Calculations on In₃Mg₁₂Rh (space group No. 123) with r2SCAN meta-GGA yield an unscreened Drude plasma energy of 6.11 eV, a smallest principal Drude plasma energy ħω_p of 5.57 eV, a lowest plasmon frequency of 11.91 eV, a plasmonic quality factor −ε1/ε2 at 633 nm of 1.4, an absorptance averaged over the solar spectrum in the opaque limit of 19 % and a visible light transmission (VLT) through a 10 nm film of 21 %.

Calculations on K₂MgPa₂Se₆ (space group No. 12) with r²SCAN+rVV10 yield a VBM-referenced center of mass of the occupied Se 4p partial DOS of -3.00 eV.

Calculations on AlMgPt₄Sc₂ (space group No. 123) with r2SCAN meta-GGA yield a CIELAB lightness of 83, an a* (CIELAB colour) of 0.00, a CIELAB b* (+ yellow, − blue) of 23 and a CIELAB chroma C* of 23.

With HSE06 hybrid DFT, we obtain for CaLi₂O₇Ta₂ (space group No. 63) a calculated direct band gap of 4.15 eV, a calculated electronic band gap Eg with SOC included of 4.13 eV and a calculated lowest direct energy gap with spin–orbit effects of 4.15 eV.

Calculations on As₂BCs₂Rb (space group No. 15) with r²SCAN+rVV10 yield an elastic modulus c44 of 7.8 GPa, an elastic modulus c55 of 8.6 GPa, an elastic modulus c66 of 7.0 GPa, an elastic modulus c15 of -4.5 GPa, an elastic modulus c25 of 1.7 GPa and an elastic modulus c35 of 0.8 GPa.

With HSE06 hybrid DFT, we obtain for Fe₃O₁₃P₃Sr (space group No. 11) a calculated electronic band gap of 3.31 eV.

Calculations on Cu3Se4 (space group C2/m) with r2SCAN meta-GGA yield an occupation n_3d per Cu atom of 9.6, a centroid of the occupied Cu 3d PDOS (EF = 0) of -2.78 eV, an occupation n_4p per Se atom of 4.5 and a centroid of the occupied Se 4p PDOS (EF = 0) of -3.62 eV.

With r2SCAN meta-GGA, we obtain for CoLa₂NP (space group No. 11) an E_f of -1.20 eV atom⁻¹.

With r2SCAN meta-GGA, we obtain for CaSc(BO3)2 (space group R-3) an electric field gradient Vzz at O of 2.93 ×10²¹ V/m², an EFG asymmetry parameter η at the O site of 0.71, a magnitude of the O quadrupole coupling constant of 1.81 MHz and a highest-frequency O NQR line of 0.503 MHz.

Calculations on BrClFRb₃ (space group No. 11) with r²SCAN+rVV10 yield an E_f of -2.37 eV atom⁻¹.

With r²SCAN+rVV10, we obtain for C₁₃H₁₁Cl₃O₂S₄Zn (space group No. 2) an occupation n_2p per O atom of 4.8, a VBM-referenced center of mass of the occupied O 2p partial DOS of -3.94 eV, an occupation n_3p per S atom of 4.0, a VBM-referenced center of mass of the occupied S 3p partial DOS of -3.37 eV, an occupation n_3p per Cl atom of 5.1 and a VBM-referenced center of mass of the occupied Cl 3p partial DOS of -3.98 eV.

Calculations on CaCr₂O₉P₂ (space group No. 62) with r²SCAN+U shifted to the HSE06 gap yield an E_onset (direct absorption, α = 1/μm) of 4.24 eV, a calculated absorption onset energy minus bandgap of 0.44 eV, an E_onset (direct absorption, α = 10/μm) of 5.34 eV, a coefficient of direct absorption for 589 nm light of 0.00 per μm and a η_max of an ideal 0.5 μm thick solar cell (direct transitions only) of 0.1 %.

Calculations on AuMgPd (space group No. 8) with r2SCAN meta-GGA yield an ε″ (interband, 0.5 eV) of 42, an ε″ (interband, 0.75 eV) of 40, an ε″ (interband, 1 eV) of 30, an ε″ (interband, 1.25 eV) of 21, an ε″ (interband, 1.5 eV) of 16 and an ε″ (interband, 2 eV) of 13.

With r2SCAN meta-GGA, we obtain for Au₃PSr₆ (space group No. 14) a plasma energy ħω_p of 1.12 eV, a root-mean-square Fermi velocity of 1.80 ×10⁵ m/s, a resistivity–mean free path product (ρλ) of 78.1 ×10⁻¹⁶ Ω m², a smallest principal plasma frequency of 1.02 eV, a plasma frequency along the direction where it is highest of 1.19 eV and a product of resistivity and electron mean free path along the most favourable axis of 71.6 ×10⁻¹⁶ Ω m².

Experiment gives BaFeO10Si4 (gillespite I (tetragonal), P4/ncc) a bulk modulus of 62 GPa (single crystal, isothermal, static compression). Experiment gives BaFeO10Si4 (gillespite, P4/ncc) a density of 3.4 g/cm³. With r²SCAN+U, we obtain for BaFeO₁₀Si₄ (space group No. 18) an elastic shear modulus of 32.9 GPa, an elastic modulus of 82.7 GPa, a ν of 0.26, a density of 3.41 g/cc, a bulk modulus of 54.8 GPa and a universal anisotropy index A^U of 1.3.

Calculations on Au₂CaGe₂ (space group No. 139) with r2SCAN meta-GGA yield an E_f of -0.46 eV atom⁻¹.

Calculations on CoCrH₂O₄ (space group No. 164) with r²SCAN+U shifted to the HSE06 gap yield a refractive index at 589 nm (E ⊥ c) of 2.17 and an index of refraction for c-polarized light (589 nm) of 2.14.

Calculations on TlAgMnI4 (space group I-4) with r²SCAN+U+rVV10 yield a V/N of 38.2 Å³/atom.

Calculations on GaRuSr (space group No. 129) with r2SCAN meta-GGA yield a CIELAB lightness of 71, an a* (CIELAB colour) of 1, a CIELAB b* (+ yellow, − blue) of -2 and a CIELAB chroma C* of 2.

With r2SCAN meta-GGA, we obtain for NaPd₄Sr (space group No. 216) a calculated electronic band gap of 0.00 eV.

With r2SCAN meta-GGA, we obtain for Ca₆In₅Sn (space group No. 65) a Fermi-level density of states of 0.45 per eV per atom.

With r²SCAN+rVV10, we obtain for ZnInAlTe3Se (space group P1) an effective mass of holes in a direction inclined at 9° to [1−10] of 0.23 m0, an effective hole mass along a direction tilted 18° from the normal to the a–b plane of 0.73 m0 and an effective mass of holes in a direction inclined at 15° to [110] of 3.1 m0.

Calculations on I₆LaRbTl₂ (space group No. 146) with r²SCAN+rVV10 yield a hull distance of 77 meV atom⁻¹, a cohesive energy of 3.14 eV atom⁻¹, a density of 4.79 g/cc and a DFT+SOC formation energy of -1.246 eV atom⁻¹.

Calculations on C₂₀H₂₆CoF₈N₄O₁₀ (space group No. 2) with r²SCAN+rVV10 yield an average net Bader charge per N atom of -1.34 e, an average net Bader charge per H atom of 0.19 e, an average net Bader charge per Co atom of 1.45 e, an average net Bader charge per C atom of 0.85 e, an average net Bader charge per O atom of -1.25 e and an average net Bader charge per F atom of -0.67 e.

Calculations on As₂MnNi₇Te₂ (space group No. 139) with r2SCAN meta-GGA yield an occupation n_4p per As atom of 3.7, a centroid of the occupied As 4p PDOS (EF = 0) of -3.89 eV, an occupation n_5s per Te atom of 1.9, a centroid of the occupied Te 5s PDOS (EF = 0) of -12.04 eV, an occupation n_5p per Te atom of 4.2 and a centroid of the occupied Te 5p PDOS (EF = 0) of -4.09 eV.

Calculations on BiN₃O₉ (space group No. 14) with r²SCAN+rVV10 yield an elastic shear modulus of 9.4 GPa, an elastic modulus of 24.7 GPa, a ν of 0.31, a density of 3.93 g/cc, a bulk modulus of 21.2 GPa and a universal anisotropy index A^U of 1.0.

Calculations on GaIrZr (space group No. 189) with r2SCAN meta-GGA yield a Fermi-level DOS including spin-orbit effects of 0.48 per eV per atom.

Calculations on IrLa₂Pt₃Sn₄ (space group No. 115) with r2SCAN meta-GGA yield an occupation n_5d per La atom of 2.1, a centroid of the occupied La 5d PDOS (EF = 0) of -2.53 eV, an occupation n_4f per La atom of 0.2, a centroid of the occupied La 4f PDOS (EF = 0) of -1.91 eV, an occupation n_5d per Ir atom of 8.2 and a centroid of the occupied Ir 5d PDOS (EF = 0) of -2.54 eV.

With r2SCAN meta-GGA, we obtain for Ca₃CuN₂O (space group No. 123) a net magnetization of 0.00 μ_B/atom.

With r2SCAN meta-GGA, we obtain for Zr3Au4Al2 (space group C2/m) a plasma energy ħω_p of 4.27 eV, a root-mean-square Fermi velocity of 5.50 ×10⁵ m/s, a resistivity–mean free path product (ρλ) of 15.5 ×10⁻¹⁶ Ω m², a smallest principal plasma frequency of 3.07 eV, a plasma frequency along the direction where it is highest of 5.96 eV and a product of resistivity and electron mean free path along the most favourable axis of 8.36 ×10⁻¹⁶ Ω m².

With r2SCAN meta-GGA, we obtain for As₂Cd₂LaO₂Pu (space group No. 99) a calculated electronic band gap of 0.51 eV.

Calculations on Al₄LaRu (space group No. 51) with r2SCAN meta-GGA yield a Ru–Al nearest-neighbor distance of 2.37 Å and a La–Ru nearest-neighbor distance of 3.06 Å.